DFT results

We ran r2SCAN on HSE06 geometries on a N monovacancy next to Cd at the Ga position in wurtzite gallium(III) nitride (charge +1, spin 1/2, about Cs symmetry, nucleus: Ga with 4 N at 1.93 to 1.98 Å, 5.45 Å from the atom with the most spin, mean of 2 alike) (remark: this charge is never the stable one) and found that its C_Q(⁶⁹Ga) is 10.4 MHz and its Voronoi spin population of the atom is 0.004 electrons. When a Ga monovacancy next to Ti at the Ga position in β-gallium(III) oxide (charge +1, spin 1/2, on the Ga site with 4 O at a mean 1.84 Å and the Ga site with 4 O at a mean 1.84 Å, about C2 symmetry, nucleus: Ga with 4 O at 1.82 to 1.87 Å, 3.53 Å from the atom with the most spin, mean of 2 alike) is calculated with HSE06 (remark: the ground state is unsure; may be spin-contaminated), the C_Q(⁶⁹Ga) is -24.2 MHz, the η_Q is 0.41, the Voronoi spin population of the atom is 0.004 electrons, the s-orbital spin population in the atom's PAW sphere is 0.003 electrons, the l = 1 component of the spin population in the atom's PAW sphere is 0.006 electrons and the d-orbital spin population in the atom's PAW sphere is -0.003 electrons.